First-principles data

Compound	Case	Functional	Remark	Result
free-standing (111) slab of polar orthorhombic (Pca21) HfO₂ with 5 cation layers	polarization along c, fluorine substituted for oxygen 2:1 on both surfaces, 2 O replaced per surface per 45 Å² cell	PBEsol on r2SCAN+rVV10 geometries	not checked against measurements; includes the effect of the field from its faces' net charge; it may have no barrier to the lower form; only metastable	area-normalized excess energy ΔE/2A (average of both faces, relative to the crystal and free HF and H₂O at 0 K) 0.059 J/m2; relative energy (references: monoclinic P21/c bulk, free HF and free H₂O, 0 K) 76.7 meV per cation; ΔE_rxn per O exchanged for 2 F (clean-slab reference, HF consumed, H₂O formed, negative if favored) -1.910 eV
free-standing (111) slab of polar orthorhombic (Pca21) ZrO₂ with 5 cation layers	polar c axis, -1.5% in-plane biaxial strain, unpassivated	LDA on r2SCAN+rVV10 geometries	not checked against measurements; includes the effect of the field from its faces' net charge	surface excess energy per unit area, averaged over both sides and referenced to the equally strained crystal 1.503 J/m2; relative energy (unstrained monoclinic P21/c bulk taken as zero) 451.0 meV per cation
free-standing (101) slab of polar orthorhombic (Pca21) Hf₀.₅Zr₀.₅O₂ with 8 cation layers	polarization along c, alternating Hf and Zr planes, 1 O replaced by NH per 37 Å² cell on each surface	one-shot HSE06 on r2SCAN+rVV10 orbitals and geometries	not checked against measurements; includes the effect of the field from its faces' net charge	area-normalized excess energy ΔE/2A (average of both faces, relative to the crystal and free NH₃ and H₂O at 0 K) 2.201 J/m2; relative energy (references: monoclinic P21/c bulk, free NH₃ and free H₂O, 0 K) 698.2 meV per cation; energy per O-to-NH exchange on the clean film by reaction with NH₃ and loss of H₂O (products minus reactants) 0.915 eV